Calculated properties

cubic intermetallic TiTaCo₆ (Fm3̄m), double counting: fixed, bands: pbesol, kelvin: 600 | PBEsol+DMFT at 600 K with a fixed double counting, paramagnetic | DMFT-calculated electronic gap of the paramagnet: 0.0 eV | m*/m_band (DMFT): 1.55 | DMFT-calculated electronic heat capacity coefficient per f.u.: 34.1 mJ/(mol K²) | largest screened local moment along one axis from paramagnetic DMFT: 0.28 μB | maximum DMFT instantaneous local moment √⟨m_z²⟩: 1.60 μB
Nb7Fe4Ge2 (C2/m), double counting: fixed, bands: r2scan, kelvin: 600 | r²SCAN+DMFT at 600 K with a fixed double counting, paramagnetic | DMFT-calculated electronic gap of the paramagnet: 0.0 eV
rhombohedral magnesium nickel palladium boride (Mg₃NiPd₁₂B₂) (R3m), double counting: fixed, bands: pbesol, kelvin: 600 | PBEsol+DMFT at 600 K with a fixed double counting, paramagnetic | DMFT-calculated electronic gap of the paramagnet: 0.0 eV | m*/m_band (DMFT): 1.40 | DMFT-calculated electronic heat capacity coefficient per f.u.: 24.2 mJ/(mol K²) | largest screened local moment along one axis from paramagnetic DMFT: 0.50 μB | maximum DMFT instantaneous local moment √⟨m_z²⟩: 1.05 μB
tetragonal ruthenium osmium oxide (RuOs₂O₆) (P4₂/mnm), double counting: following, bands: r2scan, kelvin: 600 | r²SCAN+DMFT at 600 K, paramagnetic | DMFT-calculated electronic gap of the paramagnet: 0.0 eV | m*/m_band (DMFT): 1.04
Fe2B3 (Cmcm), u: 7.4, double counting: fixed, bands: pbesol, kelvin: 600 | PBEsol+DMFT at 600 K with U = 7.4 eV and a fixed double counting, paramagnetic | DMFT-calculated electronic gap of the paramagnet: 0.0 eV | m*/m_band (DMFT): 2.06 | DMFT-calculated electronic heat capacity coefficient per f.u.: 29.4 mJ/(mol K²) | largest screened local moment along one axis from paramagnetic DMFT: 0.81 μB | maximum DMFT instantaneous local moment √⟨m_z²⟩: 1.87 μB
tetragonal palladium germanide (Pd₃Ge) (I4/mcm) | r²SCAN+DMFT at 600 K with a fixed double counting, paramagnetic | DMFT-calculated electronic gap of the paramagnet: 0.0 eV | m*/m_band (DMFT): 1.00 | maximum DMFT instantaneous local moment √⟨m_z²⟩: 0.69 μB | largest screened local moment along one axis from paramagnetic DMFT: 0.00 μB
tetragonal intermetallic V₉InSn₂ (P4₂/mmc), u: 4.5, double counting: fixed, bands: pbesol, kelvin: 600 | PBEsol+DMFT at 600 K with U = 4.5 eV and a fixed double counting, paramagnetic | DMFT-calculated electronic gap of the paramagnet: 0.0 eV | m*/m_band (DMFT): 1.53 | DMFT-calculated electronic heat capacity coefficient per f.u.: 86.1 mJ/(mol K²) | largest screened local moment along one axis from paramagnetic DMFT: 0.60 μB | maximum DMFT instantaneous local moment √⟨m_z²⟩: 2.03 μB
C14 Laves phase TiFe₂ (P6₃/mmc) | PBEsol+DMFT at 600 K with a fixed double counting, paramagnetic | DMFT-calculated electronic gap of the paramagnet: 0.0 eV | m*/m_band (DMFT): 1.88 | DMFT-calculated electronic heat capacity coefficient per f.u.: 27.9 mJ/(mol K²) | maximum DMFT instantaneous local moment √⟨m_z²⟩: 1.98 μB | largest screened local moment along one axis from paramagnetic DMFT: 0.79 μB
tetragonal intermetallic ZrNbFe₄Sn₂ (P4/mmm), double counting: fixed, bands: r2scan, kelvin: 600 | r²SCAN+DMFT at 600 K with a fixed double counting, paramagnetic | DMFT-calculated electronic gap of the paramagnet: 0.0 eV | largest screened local moment along one axis from paramagnetic DMFT: 0.56 μB | maximum DMFT instantaneous local moment √⟨m_z²⟩: 1.74 μB
Ti2CoPd5 (Cmcm), double counting: fixed, bands: pbesol, kelvin: 600 | PBEsol+DMFT at 600 K with a fixed double counting, paramagnetic | DMFT-calculated electronic gap of the paramagnet: 0.0 eV | m*/m_band (DMFT): 1.68 | DMFT-calculated electronic heat capacity coefficient per f.u.: 19.0 mJ/(mol K²) | largest screened local moment along one axis from paramagnetic DMFT: 0.65 μB | maximum DMFT instantaneous local moment √⟨m_z²⟩: 1.61 μB
orthorhombic iron palladium selenide (FePd₂Se₂) (Ibam), double counting: fixed, bands: pbesol, kelvin: 600 | PBEsol+DMFT at 600 K with a fixed double counting, paramagnetic | DMFT-calculated electronic gap of the paramagnet: 0.0 eV | m*/m_band (DMFT): 2.69 | DMFT-calculated electronic heat capacity coefficient per f.u.: 20.8 mJ/(mol K²) | largest screened local moment along one axis from paramagnetic DMFT: 1.37 μB | maximum DMFT instantaneous local moment √⟨m_z²⟩: 2.23 μB
trigonal intermetallic Hf₂ZrNi₉ (P3̄m1), double counting: fixed, bands: pbesol, kelvin: 600 | PBEsol+DMFT at 600 K with a fixed double counting, paramagnetic | DMFT-calculated electronic gap of the paramagnet: 0.0 eV | m*/m_band (DMFT): 1.14 | DMFT-calculated electronic heat capacity coefficient per f.u.: 13.0 mJ/(mol K²) | largest screened local moment along one axis from paramagnetic DMFT: 0.03 μB | maximum DMFT instantaneous local moment √⟨m_z²⟩: 1.02 μB
Ni8Pt (I4/mmm), double counting: fixed, bands: pbesol, kelvin: 600 | PBEsol+DMFT at 600 K with a fixed double counting, paramagnetic | DMFT-calculated electronic gap of the paramagnet: 0.0 eV | m*/m_band (DMFT): 1.97 | DMFT-calculated electronic heat capacity coefficient per f.u.: 147.2 mJ/(mol K²) | largest screened local moment along one axis from paramagnetic DMFT: 0.32 μB | maximum DMFT instantaneous local moment √⟨m_z²⟩: 1.05 μB
orthorhombic cobalt rhodium germanide (CoRhGe) (Cmcm), double counting: fixed, bands: r2scan, kelvin: 600 | r²SCAN+DMFT at 600 K with a fixed double counting, paramagnetic | DMFT-calculated electronic gap of the paramagnet: 0.0 eV | largest screened local moment along one axis from paramagnetic DMFT: 0.63 μB | maximum DMFT instantaneous local moment √⟨m_z²⟩: 1.50 μB
orthorhombic intermetallic ScFeAl₂ (Cmcm), double counting: fixed, bands: pbesol, kelvin: 600 | PBEsol+DMFT at 600 K with a fixed double counting, paramagnetic | DMFT-calculated electronic gap of the paramagnet: 0.0 eV | m*/m_band (DMFT): 1.71 | DMFT-calculated electronic heat capacity coefficient per f.u.: 19.4 mJ/(mol K²) | largest screened local moment along one axis from paramagnetic DMFT: 0.93 μB | maximum DMFT instantaneous local moment √⟨m_z²⟩: 1.93 μB
Ni3BeSi4 (P-1) | PBEsol+DMFT at 600 K with a fixed double counting, paramagnetic | DMFT-calculated electronic gap of the paramagnet: 0.0 eV | m*/m_band (DMFT): 1.10 | DMFT-calculated electronic heat capacity coefficient per f.u.: 4.1 mJ/(mol K²) | maximum DMFT instantaneous local moment √⟨m_z²⟩: 0.96 μB | largest screened local moment along one axis from paramagnetic DMFT: 0.05 μB
tetragonal intermetallic VPd₅ (I4₁/amd), double counting: fixed, bands: pbesol, kelvin: 600 | PBEsol+DMFT at 600 K with a fixed double counting, paramagnetic | DMFT-calculated electronic gap of the paramagnet: 0.0 eV | m*/m_band (DMFT): 1.72 | DMFT-calculated electronic heat capacity coefficient per f.u.: 29.7 mJ/(mol K²) | largest screened local moment along one axis from paramagnetic DMFT: 1.12 μB | maximum DMFT instantaneous local moment √⟨m_z²⟩: 2.17 μB
hexagonal nickel vanadium germanide (Ni₂VGe) (P6₃/mmc), double counting: fixed, bands: pbesol, kelvin: 600 | PBEsol+DMFT at 600 K with a fixed double counting, paramagnetic | DMFT-calculated electronic gap of the paramagnet: 0.0 eV | m*/m_band (DMFT): 1.47 | DMFT-calculated electronic heat capacity coefficient per f.u.: 13.1 mJ/(mol K²) | largest screened local moment along one axis from paramagnetic DMFT: 0.56 μB | maximum DMFT instantaneous local moment √⟨m_z²⟩: 2.04 μB
rhombohedral lithium niobium oxide (Li₃Nb₂O₆) (R32), double counting: following, bands: r2scan, kelvin: 600 | r²SCAN+DMFT at 600 K, paramagnetic | DMFT-calculated electronic gap of the paramagnet: 0.0 eV | m*/m_band (DMFT): 1.30 | DMFT-calculated electronic heat capacity coefficient per f.u.: 15.0 mJ/(mol K²) | largest screened local moment along one axis from paramagnetic DMFT: 0.20 μB | maximum DMFT instantaneous local moment √⟨m_z²⟩: 1.40 μB
tetragonal titanium manganese tin germanide (Ti₂Mn₄SnGe) (P4/mmm), double counting: fixed, bands: pbesol, kelvin: 600 | PBEsol+DMFT at 600 K with a fixed double counting, paramagnetic | DMFT-calculated electronic gap of the paramagnet: 0.0 eV | m*/m_band (DMFT): 2.15 | DMFT-calculated electronic heat capacity coefficient per f.u.: 53.4 mJ/(mol K²) | largest screened local moment along one axis from paramagnetic DMFT: 0.99 μB | maximum DMFT instantaneous local moment √⟨m_z²⟩: 2.16 μB
hexagonal Nb₂SiC (P6₃/mmc) | PBEsol+DMFT at 600 K with a fixed double counting, paramagnetic | DMFT-calculated electronic gap of the paramagnet: 0.0 eV | m*/m_band (DMFT): 1.06 | DMFT-calculated electronic heat capacity coefficient per f.u.: 3.3 mJ/(mol K²) | maximum DMFT instantaneous local moment √⟨m_z²⟩: 1.69 μB | largest screened local moment along one axis from paramagnetic DMFT: 0.09 μB
rhombohedral intermetallic Ni₂Cu₃ (R3̄m), double counting: fixed, bands: pbesol, kelvin: 600 | PBEsol+DMFT at 600 K with a fixed double counting, paramagnetic | DMFT-calculated electronic gap of the paramagnet: 0.0 eV | m*/m_band (DMFT): 2.00 | DMFT-calculated electronic heat capacity coefficient per f.u.: 23.5 mJ/(mol K²) | largest screened local moment along one axis from paramagnetic DMFT: 0.30 μB | maximum DMFT instantaneous local moment √⟨m_z²⟩: 1.02 μB
orthorhombic manganese aluminum tin silicide (Mn₂AlSn₃Si₃) (Cmcm), u: 6.6, double counting: fixed, bands: pbesol, kelvin: 600 | PBEsol+DMFT at 600 K with U = 6.6 eV and a fixed double counting, paramagnetic | DMFT-calculated electronic gap of the paramagnet: 0.0 eV | m*/m_band (DMFT): 1.17 | DMFT-calculated electronic heat capacity coefficient per f.u.: 10.7 mJ/(mol K²) | largest screened local moment along one axis from paramagnetic DMFT: 0.18 μB | maximum DMFT instantaneous local moment √⟨m_z²⟩: 1.76 μB
orthorhombic iron oxide (FeO₂) (Pbcn), double counting: fixed, bands: pbesol, kelvin: 600 | PBEsol+DMFT at 600 K with a fixed double counting, paramagnetic | DMFT-calculated electronic gap of the paramagnet: 0.0 eV | largest screened local moment along one axis from paramagnetic DMFT: 2.14 μB | maximum DMFT instantaneous local moment √⟨m_z²⟩: 2.61 μB